We ran DFT (r2SCAN) on an O atom (neighbours Zn at 1.90 Å (which has 4 O), Zn at 1.92 Å (4 O), Zn at 1.97 Å (4 O), Zn at 2.05 Å (4 O)) in amorphous indium gallium zinc oxide with an atomic ratio of In:Ga:Zn = 1:1:2 (pristine structure from quench run 5) (remark: not checked against measurements; a learned potential made the glass) and found that its initial-state contribution to the O 1s binding energy shift from the average over O atoms in the defect-free film is 0.05 eV. We ran r2SCAN+rVV10 on EtSH adsorbed on bare α-quartz SiO2(0001), closed by siloxane bridges (intact molecule, surface coverage 0.70 nm^-2) and found that its surface distortion energy is 0.01 eV, its adsorbate contribution to the deformation energy is 0.00 eV, its interaction energy between the distorted adsorbate and distorted surface is -0.31 eV and its nonlocal correlation contribution to the adsorption energy (dispersion) is -0.19 eV. When a single As_Mo defect on a site 4.0 Å under the stepped (321) surface of Mo is calculated with rev-vdW-DF2, the z(As) − z(top atoms of clean surface) is -4.05 Å, the off-center displacement of As is 0.05 Å, the distance from the arsenic atom to its nearest molybdenum neighbor is 2.71 Å, the AIM atomic charge q_As is -0.66 e and the maximum displacement of the host atoms is 0.05 Å. When the reaction Ti(CH3CH(CH3)O)3(NH2)* → Ti(CH3CH(CH3)OH)(CH3CH(CH3)O)2(NH)* on N/Ti-terminated TiN(100) is calculated with harmonic transition-state theory on optB88-vdW//rev-vdW-DF2 (remark: the same calculation in rev-vdW-DF2 missed its lab check on barriers; no saddle, and the path may rise further), the log10 kf(200 °C) in s⁻¹ is -4.0, the log10 kf(300 °C) in s⁻¹ is -0.9, the log10 kf(400 °C) in s⁻¹ is 1.2 and the lg(k_rev/s⁻¹) at 300 °C is 13.0. When the In-O bond-breaking reaction in wet etching of In silicate (cluster model [In(OH)3-OSi(OH)3]⁻) by aqueous HCl (1 M preassembled etchant plus 3 more explicit water molecules, initial binding of the incoming ligand at the metal, not the lowest channel identified) is calculated with r2SCAN-D4/SMD//B3LYP-D4 (remark: this method missed its lab check; the metal has fewer neighbors than in many solids, so may react far more easily than its film; the metal may hold too few waters; ωB97M-V's barriers on metals are below measured ones; forms with a further bridge, which can be much lower, were left out), the free energy of activation ΔG_act (25 °C, max. rise from reactants or any prior minimum) is 28.7 kJ mol⁻¹. We ran scalar-relativistic CCSD(T) on a neutral Al atom interacting with a neutral Br atom in vacuum (most stable electronic state found, E = 0 for the dissociated atoms) (remark: not checked against measurements) and found that its E_int at R = 0.5 Å is 940.4 eV, its E_int at R = 0.6 Å is 542.0 eV, its E_int at R = 0.7 Å is 314.7 eV, its E_int at R = 0.8 Å is 192.8 eV, its E_int at R = 0.9 Å is 124.8 eV and its E_int at R = 1 Å is 83.73 eV. We ran scalar-relativistic r2SCAN on a neutral Ca atom interacting with a neutral Pb atom in vacuum (different orbitals for different spins, lowest state found) and found that its S² expectation value at an internuclear distance of 1.3 Å is 0.00, its S² expectation value at an internuclear distance of 1.4 Å is 0.00, its S² expectation value at an internuclear distance of 1.5 Å is 0.00, its S² expectation value at an internuclear distance of 1.6 Å is 0.00, its S² expectation value at an internuclear distance of 1.8 Å is 0.00 and its S² expectation value at an internuclear distance of 2 Å is 2.01. We ran harmonic transition-state theory on rev-vdW-DF2 on Al(CH3CH(CH2)CH3)2(Me-amd)* → Al(CH3CH(CH2)CH3)2* + Me-amd* on the Al/Rh-terminated RhAl(110) surface (Me-amd: N,N'-dimethylacetamidinate) (remark: this method missed its lab check on barriers) and found that its log10 kf(200 °C) in s⁻¹ is 11.2, its log10 kf(300 °C) in s⁻¹ is 11.6, its log10 kf(400 °C) in s⁻¹ is 11.8, its log₁₀(k_−1/s⁻¹), reverse step, per site with θ = 1 for each reacting adsorbate, T = 300 °C is 8.0 and its log10 of the reactive sticking coefficient at 300 °C is 0.0.